According to r²SCAN+rVV10, the band of the Si-O stretch of O bonded to Hf and Si (mixed with the Hf-O stretch of O bonded to Hf and Si; one mode per cell) at the reacting site before the step O-HfI3* + NH3 → O-HfI2(NH2)* + HI (earlier: HfI4 binds at O-H and loses I as HI) on α-cristobalite SiO2(101) with 4.9 single silanols per nm² (1.6 nm² cell) (remark: not checked against measurements) has an infrared intensity (per cell, field normal to the surface) of 420 km/mol.
At the r²SCAN+rVV10 level, the band of the C-O stretch of O bonded to C and Ir (mixed with the C-C stretch of CH bonded to two C; the higher in wavenumber of 2 such; 2 modes per cell) at the reacting site after the step Si-H* + Ir(acac)3 → Si-Ir(acac)2* + Hacac on Si(100)-(2×1), with one H on each dimer atom (1.2 nm² cell) (remark: not checked against measurements; the product may have lower forms) shows an infrared intensity (per cell, field normal to the surface) of 33 km/mol.
At the GGA-PBEsol level, the band of the skeletal bend at C bonded to O and Ru (mixed with the antisymmetric Ru-C stretch of C bonded to O and Ru; skeletal bend at Ru bonded to six C and N; the lower in wavenumber of 2 such; one mode per cell) at the reacting site after the step Ru(chd)(CO)3 → Ru(chd)(CO)2* + CO (chd = 1,3-cyclohexadiene) on β-Si<sub>3</sub>N<sub>4</sub>(0001) (NH<sub>2</sub>: 6.0 nm⁻², NH: 6.0 nm⁻²) (1.5 nm² per periodic cell) (remark: not checked against measurements; the product may have lower forms) shows an infrared intensity (per cell, field normal to the surface) of 0.2 km/mol.